Calculated properties

An ultrathin sheet of PtHf3Se8 in C2/m (2 layers) was studied in r2SCAN+D3(BJ)-ATM, where its conduction band minimum below the vacuum level equals 4.94 eV. The (010) facet of Ca2N2I in C2/c (8.1 Å film) was studied in LDA, where its conduction band minimum below the vacuum level equals 2.60 eV. Within LDA, the (010) surface of Zn5S2SeTe2 in Cm (8.1 Å film) is found to have a conduction band minimum below the vacuum level of 3.70 eV. Within HISS, a sheet of Mo3S5Te in Cm (2 layers) (remark: doubtful) is found to have a conduction band minimum below the vacuum level of 3.63 eV. Within PBEsol, the (100) surface of Zn2AlNO2 in Cmc21 (4.7 Å film) is found to have a conduction band minimum below the vacuum level of 3.43 eV. Within HSE06, the (100) facet of HgPdCs2Cl6 in I4/mmm (11.1 Å film) is found to have a conduction band minimum below the vacuum level of 4.32 eV. Within PBEsol, the (110) facet of HgMnK2Cl6 in P-1 (3.6 Å film) (remark: not the ground state) is found to have a conduction band minimum below the vacuum level of 3.64 eV. The (100) facet of SrLi2AsH in Cmcm (4.2 Å film) was studied in SCAN, where its conduction band minimum below the vacuum level equals 1.86 eV. Within r2SCAN, the (001) facet of ordered Mg0.2Cd0.8O in I4/mmm (11.5 Å film) is found to have a conduction band minimum below the vacuum level of 4.27 eV. Within vdW-DF2, the (010) facet of SnAuScS2Se in Cmcm (7.0 Å film) is found to have a conduction band minimum below the vacuum level of 4.07 eV. Within N12, the (311) facet of diamond cubic elemental silicon (13.1 Å film, hydrogen-capped) is found to have a conduction band minimum below the vacuum level of 3.49 eV. Within LDA, an ultrathin sheet of GeAsSe is found to have a conduction band minimum below the vacuum level of 4.26 eV. Within r2SCAN+D4, the (010) facet of ordered Cd0.25Zn0.75S0.5Se0.5 in Cm (7.9 Å film) is found to have a conduction band minimum below the vacuum level of 3.68 eV. The (001) surface of CaGeO3 perovskite in Pnma (10.5 Å film) was studied in SCAN+rVV10, where its conduction band minimum below the vacuum level equals 4.41 eV. The (010) facet of Ti2N2S in Cmc2_1 (11.8 Å film) was studied in optPBE-vdW, where its conduction band minimum below the vacuum level equals 4.61 eV. Within PBEsol, the (100) facet of ordered Cd0.2Zn0.8Te in I-4 (9.7 Å film) is found to have a conduction band minimum below the vacuum level of 3.86 eV.